[LDA] Nb3CoAl3Ge2 [P-62m]: formation energy = -0.46 eV atom⁻¹